r²SCAN+rVV10 run on Ta2W3Si10 (I4/mmm) finished: volume = 13.8 Å³ per atom
G₀W₀@r²SCAN run on SrHg3Ti4O12 (No. 12) finished: calculated excess of the least direct gap over the band gap by G0W0, before the exciton = 0.22 eV
HSE06 run on MgNiO2 (No. 166), temperature: 300 (remark: without scattering by spins) finished: lattice thermal conductivity in its best direction at 300 K by the Boltzmann equation in HSE06 = 26.06 W/(m K), mean lattice thermal conductivity with one isotope of each element at 300 K by the Boltzmann equation in HSE06 = 25.89 W/(m K), lattice thermal conductivity along a at 300 K by the Boltzmann equation in HSE06 = 26.06 W/(m K), lattice thermal conductivity along b at 300 K by the Boltzmann equation in HSE06 = 26.06 W/(m K), lattice thermal conductivity along c at 300 K by the Boltzmann equation in HSE06 = 21.52 W/(m K)
r2SCAN run on LaPd2O3 (No. 59) finished: net magnetic moment = 0.00 μB per atom
r2SCAN run on Li2Tl2HgCdS4 (P-4m2) finished: formation energy = -0.74 eV per atom
r2SCAN run on ZnMnS2 (No. 33), (100) slab finished: surface energy = 0.54 J/m²
the tool for HSE06 with many-body dispersion run on rhombohedral Sb2Te3 (R-3m), scheme: MBD-FI, parts: layers finished: exfoliation energy in HSE06 without a dispersion term = -0.4 meV/Å²
HSE06 run on SrBi4Si3O13 (P63) finished: calculated least direct gap = 5.06 eV
r2SCAN run on stishovite (SiO2) (P42/mnm), (100) surface finished: ionization potential = 8.93 eV [measured: SiO2 (amorphous): ionisation energy 9.4 eV]
HSE06 run on ZnAl2GeN4 (I-42m) finished: calculated least direct gap = 4.23 eV
r2SCAN run on calcium acetylide (No. 139) finished: net magnetic moment = 0.00 μB per atom
r2SCAN run on PbMg2O4 (Pbam) (remark: with spin-orbit coupling) finished: energy above competing phases = 84 meV/atom
r2SCAN run on Sn5SiO3 (P21) finished: volume = 25.0 Å³ per atom
r²SCAN+rVV10 run on SnP2S6 (No. 9) finished: density = 2.83 g/cm³, energy above competing phases = 101 meV/atom, cohesive energy = 3.50 eV/atom
Boltzmann equation in r²SCAN+U, with O's mass set to 4 run on rocksalt nickel(II) oxide, temperature: 300, mass of: O, mass: 4.0 (remark: without scattering by spins) finished: mean lattice thermal conductivity at 300 K by the Boltzmann equation in r2SCAN+U, with one element's mass changed = 88.31 W/(m K), lattice thermal conductivity in its best direction at 300 K by the Boltzmann equation in r2SCAN+U, with one element's mass changed = 88.31 W/(m K), lattice thermal conductivity in its worst direction at 300 K by the Boltzmann equation in r2SCAN+U, with one element's mass changed = 88.31 W/(m K), ratio of the best direction's lattice thermal conductivity to the worst's at 300 K by the Boltzmann equation in r2SCAN+U, with one element's mass changed = 1.00, mean lattice thermal conductivity with one isotope of each element at 300 K by the Boltzmann equation in r2SCAN+U, with one element's mass changed = 120.94 W/(m K), lattice thermal conductivity along a at 300 K by the Boltzmann equation in r2SCAN+U, with one element's mass changed = 88.31 W/(m K)
r2SCAN run on boron trioxide-I, temperature: 300 finished: lattice thermal conductivity in its best direction at 300 K by the Boltzmann equation in r2SCAN = 11.46 W/(m K), mean lattice thermal conductivity with one isotope of each element at 300 K by the Boltzmann equation in r2SCAN = 9.62 W/(m K), share of the heat-carrying phonons' scattering that is by four-phonon collisions at 300 K by the Boltzmann equation in r2SCAN = 13.0 %, free path beyond which half of the heat is carried at 300 K by the Boltzmann equation in r2SCAN = 14.7 nm, lattice thermal conductivity along a at 300 K by the Boltzmann equation in r2SCAN = 11.46 W/(m K), lattice thermal conductivity along b at 300 K by the Boltzmann equation in r2SCAN = 11.46 W/(m K) [measured: B2O3 (amorphous): thermal conductivity 0.58 W/(m K) (300 K)]
r2SCAN run on Zn2Ga3N4 (No. 55) finished: volume = 12.0 Å³ per atom
HSE06 run on Si5C2N4 (No. 8) finished: net magnetic moment = 0.00 μB per atom
r2SCAN run on Ga3Al (No. 221) finished: density = 5.72 g/cm³, energy above competing phases = 130 meV/atom, cohesive energy = 2.90 eV/atom, states at Fermi level = 0.37 per eV per atom
anisotropic Eliashberg theory in r²SCAN run on Hf3TiNbN5 (No. 8) finished: superconducting temperature by anisotropic Eliashberg theory in r2SCAN = 10.3 K
r2SCAN run on GaGePN4 (R3), (3-1-21) surface (remark: may be polar) finished: surface energy = 2.17 J/m²
optB86b-vdW run on BiInS2 (P21/m) finished: calculated band gap = 0.00 eV
r2SCAN run on zinc tin phosphide (No. 115) finished: bulk modulus = 75 GPa [measured: ZnSnP2 (chalcopyrite, I-42d): bulk modulus 69.4 GPa (298 K)]
r²SCANh run on CuTa3O8 (No. 72) finished: calculated band gap = 2.24 eV